HfTi5Si4 in P4/m was studied in DFT-r2SCAN, where its formation energy equals -0.79 eV per atom.
Within DFT-HSE06, Sr2GeO4 in Fddd is found to have a formation energy of -2.62 eV per atom.
Within DFT (LDA), a sheet of 1T-CoSe2 (layer number N = 1) is found to have a formation energy of -0.25 eV per atom.
Within PET-OMAD-S (machine-learned potential), a sheet of Ti3Se2 in I4/mmm (layer number N = 1) (remark: doubtful: it includes the strain energy of another functional's geometry) is found to have a formation energy of -0.93 eV per atom.
Ni2Ti2GeSi in Pmc2_1 was studied in SevenNet-l3i5 (machine-learned potential), where its formation energy equals -0.79 eV per atom.
AgCs2As in Cmcm was studied in optB88-vdW (remark: doubtful: it includes the strain energy of another functional's geometry), where its formation energy equals -0.47 eV per atom.
Within rev-vdW-DF2, AgPd5Sc4 in P4/mmm (remark: doubtful: it includes the strain energy of another functional's geometry) is found to have a formation energy of -0.83 eV per atom.
Cu7Co7Ru2 in P3m1 was studied in DFT-r2SCAN, where its formation energy equals 0.12 eV per atom.